First-principles data

ZnAuF3 (#29) by r²SCAN+rVV10 → density ρ 8.14 g cm⁻³, energy above the convex hull of competing phases 63 meV per atom, atomisation energy per atom 3.46 eV atom⁻¹
NiFeHfO5 (#14) by r²SCAN+U+rVV10 → density ρ 7.55 g cm⁻³, energy above the convex hull of competing phases 65 meV per atom
BaVS3 (#63) by r²SCAN+rVV10 → density ρ 3.99 g cm⁻³, energy above the convex hull of competing phases 40 meV per atom, atomisation energy per atom 4.93 eV atom⁻¹; vs observed: BaVS3 (hexagonal, P63/mmc): density = 4.28 g/cm³ (X-ray diffraction)
LaNbO (#59) by r²SCAN → mean atomic volume 17.6 Å^3/atom